A P_In-Be_In pair in InP (Cs-symmetric defect, net charge +1) was studied in PBEsol at r2SCAN's lattice (remark: further local modes may be missing; the cell may be too small), where its mean bond length d_Be–P from the defect Be to its 3 nearest P atoms (64-atom host supercell, 1×1×1 k-mesh) equals 2.241 angstrom and its average P–P bond length over 4 bonds to the defect P in a 64-site supercell with one k-point equals 2.282 angstrom.